Calculated properties

We ran HSE06 on Pt at an interstitial site (Pt_{i}) in wurtzite GaN (charge +3, spin 1/2, about C1 symmetry, nucleus: Ga with 4 N at 1.82 to 2.08 Å and 1 Pt at 2.40 Å, 2.4 Å from the atom with the most spin) (remark: this charge is never the stable one; the isotropic part lacks core polarization) and found that its isotropic hyperfine parameter a(⁶⁹Ga) is -32.2 MHz and its axial hyperfine coupling constant b of ⁶⁹Ga (with A∥ = a + 2b) is 1.31 MHz.
We ran DD-PBE0 on HSE06 geometries on Mg on Ga's site next to interstitial Ga in β-Ga2O3 (C2/m) (charge +1, spin 1/2, on the Ga site with 6 O at a mean 2.00 Å, about C1 symmetry, nucleus: Ga with 4 O at 1.82 to 2.21 Å and 1 Ga at 2.48 Å, part of the defect and with the most spin) (remark: this charge is never the stable one; the isotropic part lacks core polarization) and found that its isotropic hyperfine parameter a(⁶⁹Ga) is 2335 MHz and its axial hyperfine coupling constant b of ⁶⁹Ga (with A∥ = a + 2b) is 77.7 MHz.